Formula  Symmetry  System  Functional  E_form [eV]
intermetallic TiMo5PtAl  Pmm2  neutral Mo-on-Pt antisite, 32-atom cell, from the pure elements  DFT (r2SCAN)  1.1